{"formula": "Pbcn V2C(110) on Cmcm SnSe(111)", "xc": "r2SCAN+rVV10", "remark": "this method failed a lab check: work of separation", "interface separation energy [J m⁻²]": 3.14}
{"formula": "Pnma SrSnO3(010) on Fm-3m Ba2MgWO6(100)", "xc": "r2SCAN+rVV10 with HSE06 band edges", "valence-band edge of SrSnO3 above that of Ba2MgWO6 [eV]": 0.228, "conduction-band edge of SrSnO3 above that of Ba2MgWO6 [eV]": -0.487}
{"formula": "Tl on an amorphous Al2O3 substrate", "xc": "r2SCAN with HSE06 band edges", "remark": "a learned potential made the glass; doubtful", "Schottky barrier to the valence band [eV]": 4.59}
{"formula": "wurtzite-structured BeO(11−20)–Be(0001) interface", "xc": "r2SCAN+rVV10 with HSE06 band edges", "Schottky barrier to the conduction band [eV]": 5.15}
{"formula": "fcc Pt(111) on trigonal Ta2C(0001), coincidence cell 3", "xc": "r2SCAN+rVV10", "interface separation energy [J m⁻²]": 6.06, "minimum interfacial distance [Å]": 2.52, "work function difference (Pt minus Ta2C) [eV]": 0.726}
{"formula": "α-Ti2Se(100) contact on cubic BeS(110)", "xc": "r2SCAN+rVV10 with HSE06 band edges", "remark": "this method failed a lab check: a barrier's change between two metals on one substrate", "Schottky barrier to the conduction band [eV]": 1.40, "Schottky barrier to the valence band [eV]": 2.68}
{"formula": "P213 CoSi(100) on P63/mmc YCuO2(11-22)", "xc": "r2SCAN+rVV10 with HSE06 band edges", "remark": "this method failed a lab check: a barrier's change between two metals on one substrate", "Schottky barrier to the conduction band [eV]": 2.36, "Schottky barrier to the valence band [eV]": 1.57}
{"formula": "cubic KCl(110)/tetragonal KInTe2(211) interface, coincidence cell 2", "xc": "r2SCAN+rVV10 with HSE06 band edges", "valence-band edge of KCl above that of KInTe2 [eV]": -2.54, "conduction-band edge of KCl above that of KInTe2 [eV]": 2.44}
{"formula": "orthorhombic SrHfO3(010) on tetragonal Pb2ZrTiO6(110) [perovskite (100)]", "xc": "r2SCAN+rVV10", "interface separation energy [J m⁻²]": 2.94, "minimum interfacial distance [Å]": 1.93, "interface dipole potential step ΔV [eV]": -1.55}
{"formula": "AlB2-type ThNi2(10-11) on orthorhombic AlGaN2(010) [wurtzite (10-10)]", "xc": "r2SCAN+rVV10", "minimum interfacial distance [Å]": 2.31, "interface dipole potential step ΔV [eV]": -0.917}
{"formula": "Fm-3m NaF(100) on R-3m RbLaSe2(10-14)", "xc": "r2SCAN+rVV10 with HSE06 band edges", "valence-band edge of NaF above that of RbLaSe2 [eV]": -4.36, "conduction-band edge of NaF above that of RbLaSe2 [eV]": 1.61}
{"formula": "cubic CaS(100)/trigonal BaMg2Bi2(0001) interface", "xc": "r2SCAN+rVV10 with HSE06 band edges", "valence-band edge of CaS above that of BaMg2Bi2 [eV]": -2.87, "conduction-band edge of CaS above that of BaMg2Bi2 [eV]": -0.0446}
{"formula": "interface of Ge0.875Sn0.125 with Si0.8125Ge0.1875 (substrate: Si0.375Ge0.625(001))", "xc": "HSE06 + SOC", "conduction-band edge of Si0.8125Ge0.1875 above that of Ge0.875Sn0.125 [eV]": -0.443, "valence-band edge of Ge0.875Sn0.125 above that of Si0.8125Ge0.1875 [eV]": 0.889, "calculated Eg(Si0.8125Ge0.1875) [eV]": 0.766}
{"formula": "amorphous Al0.5Sn0.5O1.5N0.17 on GaN", "xc": "r2SCAN", "remark": "a learned potential made the glass", "gate insulator density ρ_ins [g/cc]": 4.80}
{"formula": "rhombohedral BaTiO3(11-20) on cubic ZrOS(110)", "xc": "r2SCAN+rVV10", "interface separation energy [J m⁻²]": 1.56, "minimum interfacial distance [Å]": 2.08, "interface dipole potential step ΔV [eV]": -2.00}
{"formula": "Fm-3m Al(111) on R-3 BaSnF6(10-10), fit 4", "xc": "r2SCAN+rVV10 with HSE06 band edges", "remark": "this method failed a lab check: a barrier's change between two metals on one substrate", "Schottky barrier to the conduction band [eV]": 0.291, "Schottky barrier to the valence band [eV]": 7.46}
{"formula": "fcc Ag(111) contact on trigonal MgI2(0001), coincidence cell 2", "xc": "r2SCAN+rVV10 with HSE06 band edges", "remark": "this method failed a lab check: a barrier's change between two metals on one substrate", "Schottky barrier to the conduction band [eV]": 1.06, "Schottky barrier to the valence band [eV]": 3.08}
{"formula": "fcc Co(100) on cubic ZnS(100)", "xc": "r2SCAN+rVV10", "minimum interfacial distance [Å]": 2.23, "interface dipole potential step ΔV [eV]": -2.12}
{"formula": "P63/mmc WSe2(0001) on C2/m AlNbO4(001)", "xc": "r2SCAN+rVV10", "interface separation energy [J m⁻²]": 0.386, "minimum interfacial distance [Å]": 3.22, "interface dipole potential step ΔV [eV]": -0.154}
{"formula": "hexagonal C4Ga2Nb9Zn3", "sg": "P-6m2", "case": "partner: Cu(111)", "xc": "r2SCAN+rVV10", "work of adhesion to Cu(111) (r2SCAN+rVV10) [J m⁻²]": 4.20}
{"formula": "orthorhombic V3B4(001) on orthorhombic V2B3(010)", "xc": "r2SCAN+rVV10", "interface separation energy [J m⁻²]": 8.18, "minimum interfacial distance [Å]": 2.31, "work function difference (V3B4 minus V2B3) [eV]": -0.0496}
{"formula": "β-YSF(0001)/SnSe(100) [Pnma] interface", "xc": "r2SCAN+rVV10 with HSE06 band edges", "valence-band edge of YSF above that of SnSe [eV]": -1.28, "conduction-band edge of YSF above that of SnSe [eV]": 1.27}
{"formula": "trigonal GaTb3Zn2", "sg": "P-3m1", "xc": "r2SCAN+rVV10", "work of adhesion to Cu(111) (r2SCAN+rVV10) [J m⁻²]": 2.91, "adhesion-to-cohesion ratio for contact with copper (111) at the r²SCAN-rVV10 level": 0.78}
{"formula": "fluorite CaF2(111) on scheelite-type CaZnF4(112)", "xc": "r2SCAN+rVV10", "interface separation energy [J m⁻²]": 1.14, "minimum interfacial distance [Å]": 2.01, "interface dipole potential step ΔV [eV]": -0.809}
{"formula": "cubic CaO(100) on tetragonal Ca4As2O(001)", "xc": "r2SCAN+rVV10", "interface separation energy [J m⁻²]": 0.603, "minimum interfacial distance [Å]": 2.40, "interface dipole potential step ΔV [eV]": -1.23}
{"formula": "hexagonal Co(0001) contact on rhombohedral CdCl2(0001), coincidence cell 2", "xc": "r2SCAN+rVV10 with HSE06 band edges", "remark": "this method failed a lab check: a barrier's change between two metals on one substrate", "Schottky barrier to the conduction band [eV]": 0.221, "Schottky barrier to the valence band [eV]": 4.64}
{"formula": "Fm-3m GeTe(111) on Pnma GeS(100)", "xc": "r2SCAN+rVV10", "interface separation energy [J m⁻²]": 0.410, "minimum interfacial distance [Å]": 2.92, "interface dipole potential step ΔV [eV]": 0.591}
{"formula": "Mo0.25W0.75Te2 on WSe2", "xc": "r2SCAN+rVV10 with HSE06 band edges", "conduction-band edge of Mo0.25W0.75Te2 above that of WSe2 [eV]": -0.115}
{"formula": "tetragonal MgF2(110) on tetragonal SnO2(101), coincidence cell 4", "xc": "r2SCAN+rVV10", "interface separation energy [J m⁻²]": 1.46, "minimum interfacial distance [Å]": 1.96, "interface dipole potential step ΔV [eV]": -0.152}
{"formula": "hexagonal Co(0001) on cubic Cs2SnCl6(111)", "xc": "r2SCAN+rVV10", "remark": "this method failed a lab check: work of separation", "interface separation energy [J m⁻²]": 0.880}
{"formula": "orthorhombic YGe(111) on orthorhombic YSi(111)", "xc": "r2SCAN+rVV10", "interface separation energy [J m⁻²]": 2.52, "minimum interfacial distance [Å]": 2.56, "work function difference (YGe minus YSi) [eV]": 0.0800}
{"formula": "hexagonal Zr(10-10) on 4H SiC(11-20)", "xc": "r2SCAN+rVV10", "minimum interfacial distance [Å]": 2.16, "interface dipole potential step ΔV [eV]": -0.847}